r2SCAN run on amorphous indium gallium zinc oxide with an atomic ratio of In:Ga:Zn = 1:1:2, O atom (bonded to 2 In and 1 Zn; 3.58 Å from the defect) at an O vacancy holding one H (charge +1; as H on metal; the missing O was bonded to 1 Ga and 2 Zn; nearest metals Zn at 1.7 Å, Zn at 1.8 Å, Ga at 2.6 Å, Zn at 3.1 Å and Ga at 3.2 Å) (remark: such values missed their lab check; a learned potential made the glass) finished: C_Q(¹⁷O) = 5.24 MHz, EFG tensor asymmetry = 0.62
rev-vdW-DF2 run on CHC adsorbed on NiSi(111) exposing both Ni and Si atoms finished: net Bader charge of the adsorbate = -2.06 e, adsorbate-induced work function change, one adsorbate per 1.16 nm² = -0.09 eV, wavenumber of the stiffest harmonic adsorbate mode = 3016 cm⁻¹